crystal  space group  functional  remark  formation energy [eV atom⁻¹]
BaRu  No. 194  DFT (PBEsol)  -  0.5
antiperovskite Co3InN  -  hybrid DFT (HSE06)  -  0.0
Hf4SiC2S  No. 187  AM05  -  -1.1
In4PAsSb2  No. 38  WC  doubtful: it includes the strain energy of another functional's geometry  -0.1
MgAgCl3  No. 148  PET-MAD-S 1.6 (machine-learned potential)  -  -1.5
Au2In3Sn  No. 160  PET-OMAD-S (machine-learned potential)  -  -0.2
Tl2PdHgI6  No. 12  DFT (r2SCAN)  -  -0.6
MgPd2Ag3  No. 191  WC  doubtful: it includes the strain energy of another functional's geometry  -0.1
Y2Ag2Ga  Cmmm  r2SCAN+rVV10  -  -0.4
ZrPd2Zn  No. 194  optB86b-vdW  -  -0.6
Be5S4Te  No. 119  SevenNet-0 (machine-learned potential)  -  -0.9
ZrAgZn  P-6m2  r2SCAN-L  -  -0.1
NaLiGa2S4  I-4  DFT (PBEsol)  -  -1.0
CuGe2Bi3  No. 44  hybrid DFT (HSE06)  -  0.2
TiZn2Sn  No. 123  LAK  -  -0.1
YGa2AlN4  No. 25  DFT (PBEsol)  -  -0.9